DFT results

Task: estimate the DFT (LDA) result for the Nb2Ni3Si(10-10) surface in P6_3/mmc (12.5 Å film) (remark: doubtful: it includes the strain energy of another functional's geometry).
Answer: surface energy γ 2.80 J/m²

Q: What does hybrid DFT (HSE06) give for the ordered In0.75Ga0.25P0.25As0.75(010) surface in Cm (10.5 Å film)?
A: The surface energy γ is 0.56 J/m².

Q: What does PET-OMat-S (machine-learned potential) give for the (001) surface of Rb2HgGeSe4 in I-42m (10.4 Å film)?
A: The surface energy γ is 0.43 J/m².

Task: estimate the DFT (r2SCAN) result for the (100) surface of FeCoPt2 in I4/mmm (9.4 Å film) (remark: doubtful: it includes the strain energy of another functional's geometry).
Answer: surface energy γ 2.31 J/m²

Task: estimate the hybrid DFT (HSE06) result for the AsScTeY(11-20) surface in R3m (8.0 Å film) (remark: doubtful: it includes the strain energy of another functional's geometry).
Answer: surface energy γ 1.04 J/m²

Q: What does SevenNet-l3i5 (machine-learned potential) give for the (110) surface of V5WRu4 in P4/mmm (8.5 Å film)?
A: The surface energy γ is 1.96 J/m².

Q: What does hybrid DFT (HSE06) give for the Mo3Ta3W2(010) surface in Immm (9.0 Å film) (remark: doubtful: it includes the strain energy of another functional's geometry)?
A: The surface energy γ is 3.23 J/m².

Q: What does DFT (LDA) give for the (110) surface of BeGeN2 in I-42d (4.4 Å film) (remark: doubtful: it includes the strain energy of another functional's geometry)?
A: The surface energy γ is 2.80 J/m².

Q: What does PET-OMAD-S (machine-learned potential) give for the BiCaI6K(11-20) surface in P312 (11.8 Å film)?
A: The surface energy γ is 0.17 J/m².

Q: What does hybrid DFT (HSE06) give for the (10-10) surface of Al3As2Sb in P63mc (3.6 Å film)?
A: The surface energy γ is 0.52 J/m².

Q: What does hybrid DFT (HSE06) give for the (010) surface of Y6PtZn5 in Cmmm (7.4 Å film) (remark: doubtful: it includes the strain energy of another functional's geometry)?
A: The surface energy γ is 1.20 J/m².

Q: What does PET-OMAD-S (machine-learned potential) give for the RuSb2Sr(100) surface in P4/nmm (10.9 Å film)?
A: The surface energy γ is 0.98 J/m².